o-hafnium oxide in Pca21, complex of a Ta substitutional on Hf and a Zr substitutional on Hf, charge -1, spin 1, about C1 symmetry, nucleus: O with 2 Hf at 2.03 to 2.10 Å and 1 Zr at 2.16 Å, 3.56 Å from the atom with the most spin / PBEsol on HSE06 geometries (remark: the electron may be partly the host's own) / ¹⁷O A_iso -5.35 MHz / anisotropic part b of the ¹⁷O hyperfine interaction (A∥ = a_iso + 2b) -1.33 MHz / oxygen-17 quadrupole coupling constant (QCC) 1.38 MHz / Voronoi spin population of the atom 0.034 electrons
sapphire (alumina), complex of a Si substitutional on Al and a Zn substitutional on Al, charge -1, spin 1/2, about C1 symmetry, nucleus: O with 3 Al at 1.80 to 1.92 Å, 2.32 Å from the atom with the most spin / DD-PBE0 on HSE06 geometries (remark: this charge is never the stable one) / ¹⁷O A_iso -96.2 MHz / anisotropic part b of the ¹⁷O hyperfine interaction (A∥ = a_iso + 2b) -11.4 MHz / oxygen-17 quadrupole coupling constant (QCC) 2.64 MHz / Voronoi spin population of the atom 0.083 electrons
m-zirconia, Os substitutional on Zr, charge +3, spin 1/2, about C1 symmetry, nucleus: O with 1 Os at 1.94 Å and 3 Zr at 2.25 to 2.41 Å, 1.94 Å from the atom with the most spin / PBEsol on HSE06 geometries / ¹⁷O A_iso -1.43 MHz / anisotropic part b of the ¹⁷O hyperfine interaction (A∥ = a_iso + 2b) -8.90 MHz / oxygen-17 quadrupole coupling constant (QCC) -5.33 MHz / Voronoi spin population of the atom 0.053 electrons
HZO in Pc, complex of a Ga substitutional on Hf and a missing O atom, polar orthorhombic phase, Hf and Zr in alternate (001) planes, charge +2, spin 1/2, on the O site with 2 Hf and 1 Zr at a mean 2.11 Å, about C1 symmetry, nucleus: O with 1 Hf at 2.07 Å, 2 Zr at 2.07 to 2.19 Å and 1 Ga at 2.37 Å, 2.71 Å from the atom with the most spin / PBEsol on HSE06 geometries / ¹⁷O A_iso -4.85 MHz / anisotropic part b of the ¹⁷O hyperfine interaction (A∥ = a_iso + 2b) -7.48 MHz / oxygen-17 quadrupole coupling constant (QCC) -1.74 MHz / Voronoi spin population of the atom 0.046 electrons